Relaxed structures from a DFT study of La on Zr's site in ZrO2 (P21/c)

They can include metastable forms and reference structures, such as a clean host or a free molecule. Learned potentials proposed many of the starting structures, and made any amorphous part.

A periodic cell (LaO96Zr47, charge -1), relaxed in HSE06:
144
Lattice="-4.2917 -10.4497 -5.2508 4.2917 -10.4497 5.2508 -11.1685 5.2249 5.2802" pbc="T T T"
Zr -3.375 -10.224 -3.732
O -4.962 -9.125 -2.747
O -4.526 -11.78 -2.53
O -4.486 -6.616 -2.493
O -2.606 -14.786 -1.848
O -7.78 -9.549 -1.821
O -2.613 -9.532 -1.849
O -2.512 -4.294 -1.827
Zr -6.067 -10.664 -1.519
Zr -6.041 -5.453 -1.507
Zr -3.86 -13.294 -1.149
Zr -8.975 -8.063 -1.086
Zr -3.806 -8.067 -1.094
O -2.175 -12.134 -0.965
O -2.099 -17.386 -0.783
O -7.279 -12.152 -0.78
O -12.393 -6.968 -0.799
O -7.272 -6.941 -0.78
O -2.099 -6.929 -0.789
O -5.536 -14.409 -0.156
O -0.221 -19.645 -0.119
O -10.532 -9.183 -0.112
O -5.396 -9.163 -0.12
O -0.258 -9.154 -0.119
O -10.531 -3.957 -0.109
O -0.209 -3.955 -0.113
O -5.389 -3.944 -0.075
O -4.942 -11.705 0.118
O -10.074 -6.49 0.126
O -4.939 -6.48 0.132
O -3.278 -14.029 0.69
O -8.211 -8.729 0.809
O -3.084 -8.677 0.817
O -13.349 -3.498 0.816
O -8.208 -3.509 0.799
O -3.042 -3.507 0.808
Zr -1.337 -18.073 1.116
La -1.371 -12.919 1.149
Zr -6.488 -12.848 1.097
Zr -11.637 -7.617 1.114
Zr -6.501 -7.609 1.107
Zr -1.344 -7.607 1.104
Zr -11.624 -2.405 1.116
Zr -6.492 -2.39 1.12
Zr -1.332 -2.374 1.101
Zr -4.294 -15.492 1.532
Zr 0.969 -15.493 1.54
Zr -9.394 -10.231 1.544
Zr 0.898 -10.229 1.525
Zr -9.4 -5.01 1.537
Zr -4.263 -4.996 1.543
Zr 0.918 -5.002 1.528
Zr -4.253 0.223 1.539
Zr -4.269 -10.195 1.558
O -2.526 -16.565 1.844
O -7.683 -11.344 1.846
O -12.804 -6.074 1.791
O -7.688 -6.112 1.843
O -2.545 -6.104 1.835
O -7.684 -0.884 1.841
O -2.556 -0.901 1.845
O -2.57 -11.145 1.901
O -5.816 -14.34 2.524
O -10.955 -9.109 2.503
O -5.844 -9.086 2.527
O -0.651 -9.077 2.519
O -10.956 -3.884 2.521
O -5.834 -3.874 2.528
O -0.658 -3.878 2.495
O -5.823 1.337 2.516
O -0.523 -14.483 2.656
O -10.5 -6.584 2.727
O -5.376 -17.036 2.765
O -10.505 -11.797 2.775
O -5.357 -11.795 2.758
O -5.364 -6.555 2.762
O -0.208 -6.552 2.754
O -10.488 -1.353 2.77
O -5.368 -1.343 2.781
O -0.131 -11.716 2.877
O -3.443 -14.745 3.394
O -8.621 -9.561 3.431
O 1.702 -9.519 3.41
O -8.643 -4.341 3.438
O -3.516 -4.33 3.428
O -8.642 -14.792 3.455
O -3.53 -9.514 3.498
O -8.644 0.874 3.456
Zr -6.931 -15.897 3.746
Zr -12.062 -10.692 3.743
Zr -6.92 -10.675 3.74
Zr -12.07 -5.459 3.731
Zr -6.928 -5.44 3.746
Zr -1.799 -5.449 3.733
Zr -6.93 -0.226 3.749
Zr -1.785 -10.631 3.757
Zr -12.046 -0.222 3.77
Zr -9.83 -13.282 4.186
Zr -4.665 -13.286 4.156
Zr 0.504 -13.291 4.186
Zr -9.81 -8.057 4.16
Zr 0.483 -8.051 4.151
Zr -4.708 -8.037 4.183
Zr -9.838 -2.846 4.18
Zr -4.687 -2.827 4.172
Zr -9.827 2.391 4.176
O -8.113 -12.168 4.479
O -2.955 -12.172 4.457
O 2.208 -12.153 4.479
O -8.078 -6.97 4.463
O -2.984 -6.933 4.484
O -8.115 -1.736 4.471
O -11.263 -9.305 5.101
O -1.095 -9.158 5.146
O -6.25 -9.187 5.159
O -6.254 -3.955 5.15
O -10.832 -6.416 5.299
O -10.926 -11.779 5.424
O -5.779 -11.723 5.388
O -0.65 -11.713 5.428
O -5.79 -6.479 5.406
O -0.644 -6.501 5.379
O -10.929 -1.269 5.407
O -5.801 -1.267 5.401
O -10.921 3.952 5.4
O 1.239 -8.738 6.045
O -9.058 -8.716 6.086
O -3.936 -8.705 6.098
O -9.068 -3.516 6.062
O -3.943 -3.482 6.077
O -9.06 1.726 6.074
Zr -7.354 -7.615 6.386
Zr -2.216 -7.621 6.368
Zr -7.356 -2.401 6.37
Zr -5.109 -10.231 6.798
Zr -5.109 -4.996 6.8
O -8.513 -11.36 7.117
O -8.542 -6.11 7.109
O -3.389 -6.096 7.093
O -8.544 -0.906 7.094
O -6.656 -9.104 7.782
O -6.67 -3.878 7.781
O -6.216 -6.566 8.027
Zr -7.782 -5.439 9.001

A periodic cell (LaO96Zr47, net moment 1 μB), relaxed in HSE06:
144
Lattice="-4.2917 -10.4497 -5.2508 4.2917 -10.4497 5.2508 -11.1685 5.2249 5.2802" pbc="T T T"
Zr -3.41 -10.228 -3.733
O -4.97 -9.095 -2.738
O -4.509 -11.792 -2.494
O -4.499 -6.562 -2.499
O -2.617 -14.783 -1.826
O -7.776 -9.562 -1.813
O -2.65 -9.538 -1.832
O -2.648 -4.373 -1.766
Zr -6.055 -10.661 -1.52
Zr -6.06 -5.439 -1.512
Zr -3.811 -13.284 -1.1
Zr -8.968 -8.059 -1.09
Zr -3.834 -8.045 -1.088
O -2.096 -17.376 -0.784
O -7.225 -12.188 -0.808
O -2.105 -12.178 -0.8
O -2.109 -6.955 -0.782
O -12.417 -6.936 -0.765
O -7.255 -6.937 -0.766
O -0.239 -19.628 -0.125
O -5.378 -14.417 -0.12
O -10.516 -9.187 -0.137
O -5.389 -9.174 -0.106
O -0.242 -9.123 -0.136
O -10.53 -3.978 -0.107
O -5.378 -3.957 -0.105
O -0.239 -3.96 -0.099
O -0.279 -14.453 -0.042
O -4.912 -11.713 0.125
O -10.071 -6.505 0.104
O -4.925 -6.492 0.128
O 0.129 -11.598 0.165
O -3.075 -13.938 0.814
O -8.208 -8.726 0.825
O -3.057 -8.729 0.805
O -13.362 -3.519 0.818
O -8.185 -3.515 0.818
O -3.06 -3.478 0.822
Zr -1.335 -18.053 1.1
Zr -6.45 -12.858 1.106
Zr -1.342 -12.842 1.108
Zr -11.662 -7.609 1.11
Zr -6.495 -7.616 1.117
Zr -1.336 -7.625 1.1
Zr -11.658 -2.383 1.129
Zr -6.481 -2.373 1.091
Zr -1.337 -2.389 1.112
Zr -4.24 -15.459 1.532
Zr 0.897 -15.448 1.55
Zr -9.374 -10.265 1.53
Zr -4.239 -10.233 1.534
Zr 0.9 -10.205 1.54
Zr -9.444 -4.997 1.516
Zr -4.213 -5.009 1.516
Zr 0.901 -5.011 1.543
Zr -4.238 0.231 1.532
O -2.532 -16.565 1.845
O -7.637 -11.387 1.793
O -2.533 -11.337 1.843
O -2.516 -6.104 1.824
O -7.67 -0.896 1.843
O -2.523 -0.872 1.825
O -12.935 -6.151 1.863
O -7.745 -6.16 1.889
O -11.002 -9.155 2.436
O -5.809 -14.348 2.518
O -0.663 -14.32 2.541
O -5.807 -9.107 2.525
O -0.659 -9.103 2.51
O -5.791 -3.855 2.497
O -0.661 -3.881 2.517
O -10.968 -3.834 2.524
O -5.805 1.342 2.501
O -10.63 -6.42 2.633
O -5.362 -17.025 2.745
O -5.346 -6.545 2.74
O -10.512 -11.809 2.765
O -5.319 -11.818 2.756
O -0.202 -11.792 2.766
O -0.207 -6.569 2.756
O -10.5 -1.327 2.785
O -5.34 -1.339 2.758
O -8.628 -14.778 3.431
O -3.483 -14.791 3.435
O -8.583 -9.742 3.391
O -3.481 -9.561 3.431
O 1.67 -9.548 3.438
O -3.493 -4.346 3.432
O -8.604 0.898 3.439
O -8.662 -4.374 3.455
Zr -6.859 -5.292 3.633
Zr -6.911 -15.908 3.733
Zr -6.893 -10.719 3.734
Zr -1.761 -10.67 3.73
Zr -1.776 -5.452 3.737
Zr -12.134 -5.41 3.744
Zr -6.905 -0.22 3.742
Zr -12.054 -10.651 3.758
Zr -12.087 -0.234 3.779
La -9.718 -7.945 4.13
Zr -9.833 -13.275 4.187
Zr -4.667 -13.296 4.174
Zr 0.475 -13.282 4.159
Zr -4.692 -8.092 4.158
Zr 0.484 -8.044 4.164
Zr -9.843 -2.817 4.175
Zr -4.639 -2.809 4.168
Zr -9.818 2.369 4.211
O 2.197 -12.181 4.449
O -8.089 -12.218 4.472
O -2.956 -12.171 4.465
O -2.983 -6.949 4.46
O -8.105 -1.73 4.472
O -7.622 -6.939 4.587
O -1.085 -9.175 5.13
O -6.215 -3.964 5.145
O -6.221 -9.239 5.187
O -5.765 -11.764 5.408
O -10.914 -11.736 5.402
O -0.629 -11.709 5.379
O -5.737 -6.555 5.439
O -0.643 -6.496 5.377
O -10.94 -1.265 5.405
O -5.779 -1.29 5.386
O -10.957 3.957 5.408
O -3.907 -8.746 6.052
O 1.238 -8.711 6.058
O -9.068 -3.506 6.067
O -3.892 -3.511 6.056
O -9.072 1.704 6.07
O -8.993 -8.743 6.25
Zr -2.207 -7.627 6.352
Zr -7.366 -2.384 6.379
Zr -7.315 -7.671 6.548
Zr -5.091 -10.257 6.803
Zr -5.085 -4.957 6.828
O -8.55 -11.357 7.13
O -8.548 -6.118 7.109
O -3.416 -6.135 7.098
O -8.564 -0.914 7.115
O -6.637 -9.14 7.848
O -6.672 -3.885 7.78
O -6.215 -6.578 8.066
Zr -7.795 -5.442 9.018

A periodic cell (LaO96Zr47, charge -1), relaxed in HSE06:
144
Lattice="-4.2917 -10.4497 -5.2508 4.2917 -10.4497 5.2508 -11.1685 5.2249 5.2802" pbc="T T T"
Zr -3.413 -10.227 -3.74
O -4.97 -9.097 -2.74
O -4.511 -11.795 -2.501
O -4.502 -6.565 -2.491
O -2.625 -14.789 -1.828
O -7.774 -9.566 -1.811
O -2.654 -9.539 -1.836
O -2.654 -4.376 -1.761
Zr -6.058 -10.668 -1.518
Zr -6.058 -5.439 -1.507
Zr -3.812 -13.285 -1.105
Zr -8.967 -8.059 -1.09
Zr -3.834 -8.045 -1.086
O -2.099 -17.383 -0.781
O -7.23 -12.194 -0.817
O -2.109 -12.183 -0.806
O -2.109 -6.952 -0.787
O -12.416 -6.943 -0.778
O -7.25 -6.941 -0.769
O -0.238 -19.63 -0.127
O -5.377 -14.42 -0.126
O -10.517 -9.186 -0.147
O -5.388 -9.177 -0.108
O -0.24 -9.12 -0.144
O -10.52 -3.97 -0.102
O -5.384 -3.959 -0.096
O -0.245 -3.952 -0.119
O -0.335 -14.483 -0.018
O -4.916 -11.713 0.121
O -10.069 -6.506 0.105
O -4.927 -6.493 0.139
O 0.096 -11.594 0.18
O -3.089 -13.929 0.818
O -8.212 -8.727 0.823
O -3.054 -8.731 0.801
O -13.359 -3.521 0.819
O -8.186 -3.508 0.81
O -3.065 -3.481 0.829
Zr -1.329 -18.053 1.101
Zr -6.459 -12.862 1.097
Zr -1.357 -12.843 1.121
Zr -11.671 -7.608 1.095
Zr -6.502 -7.613 1.124
Zr -1.337 -7.617 1.094
Zr -11.653 -2.382 1.123
Zr -6.484 -2.386 1.115
Zr -1.34 -2.391 1.104
Zr -4.239 -15.459 1.535
Zr 0.903 -15.441 1.549
Zr -9.382 -10.268 1.523
Zr -4.247 -10.225 1.541
Zr 0.895 -10.207 1.538
Zr -9.418 -4.996 1.537
Zr -4.235 -5.002 1.535
Zr 0.907 -5.011 1.531
Zr -4.236 0.226 1.532
O -2.524 -16.558 1.843
O -7.636 -11.385 1.783
O -2.546 -11.338 1.849
O -2.525 -6.107 1.826
O -2.522 -0.874 1.824
O -12.946 -6.156 1.857
O -7.724 -6.154 1.886
O -7.679 -0.9 1.851
O -11.035 -9.183 2.404
O -5.803 -14.345 2.518
O -5.81 -9.104 2.523
O -0.662 -9.102 2.506
O -5.791 -3.863 2.516
O -0.658 -3.884 2.504
O -10.973 -3.834 2.523
O -5.799 1.343 2.5
O -0.667 -14.315 2.554
O -10.644 -6.417 2.624
O -5.333 -17.025 2.752
O -10.515 -11.822 2.762
O -5.323 -11.813 2.754
O -0.212 -11.79 2.777
O -5.351 -6.559 2.757
O -0.205 -6.572 2.75
O -10.497 -1.324 2.777
O -5.344 -1.336 2.764
O -8.622 -14.795 3.446
O -3.479 -14.787 3.437
O -8.597 -9.755 3.379
O -3.484 -9.555 3.434
O 1.669 -9.544 3.437
O -3.486 -4.353 3.439
O -8.641 -4.334 3.437
O -8.611 0.902 3.435
Zr -6.904 -15.904 3.738
Zr -6.897 -10.705 3.723
Zr -1.773 -10.669 3.737
Zr -1.767 -5.454 3.731
Zr -12.136 -5.406 3.741
Zr -6.873 -5.408 3.748
Zr -6.914 -0.223 3.741
Zr -12.065 -10.671 3.756
Zr -12.083 -0.225 3.762
La -9.795 -7.98 4.132
Zr -9.823 -13.292 4.176
Zr -4.666 -13.29 4.173
Zr 0.47 -13.282 4.167
Zr -4.679 -8.051 4.184
Zr 0.481 -8.049 4.162
Zr -9.83 -2.827 4.165
Zr -4.659 -2.829 4.163
Zr -9.835 2.375 4.179
O -8.083 -12.223 4.463
O -2.956 -12.17 4.471
O 2.185 -12.176 4.457
O -2.933 -6.967 4.454
O -8.114 -1.711 4.486
O -7.889 -6.87 4.591
O -1.074 -9.182 5.131
O -6.225 -9.194 5.163
O -6.232 -3.948 5.153
O -10.909 -11.746 5.4
O -5.771 -11.736 5.401
O -0.634 -11.716 5.392
O -5.631 -6.49 5.436
O -0.621 -6.495 5.381
O -10.946 -1.254 5.4
O -5.78 -1.291 5.385
O -10.958 3.956 5.394
O -3.891 -3.516 6.047
O -3.888 -8.747 6.061
O 1.24 -8.714 6.061
O -9.068 -3.513 6.063
O -9.083 1.703 6.053
O -8.992 -8.765 6.246
Zr -7.307 -7.605 6.43
Zr -2.188 -7.623 6.359
Zr -7.358 -2.398 6.38
Zr -5.1 -10.236 6.8
Zr -5.076 -5 6.798
O -8.554 -11.367 7.129
O -8.561 -6.113 7.129
O -3.359 -6.12 7.104
O -8.577 -0.931 7.121
O -6.641 -9.119 7.811
O -6.668 -3.897 7.778
O -6.217 -6.572 8.036
Zr -7.793 -5.447 9.004
